Simulation summary

Compound  Space group  Functional  Calculated bandgap energy [eV]
Ti4FeZn3O12  R3, #146  r2SCAN  0.60